Simulation summary

formula, space group, system, functional, remark, result
diffusion of the pair of substitutional Cl and a vacancy on Ni sites in bulk MnP-type NiSi, -, -, RPBE, "not checked against measurements; the defect's lowest form includes an antisite, and might come apart", migration barrier 2.01 eV
cobalt silicide (CoSi₂), Fm3̄m, "Cd diffusion via vacancies, occupying the Si lattice site, associated with a missing Si atom", optB86b-vdW on r2SCAN geometries, not checked against measurements; a structure wasn't relaxed in its final electronic state; activation energies built on it missed their lab check, migration barrier (in all three dimensions) 1.54 eV; top of the highest hop in which the guest moves (above the lowest guest-vacancy pair) 1.54 eV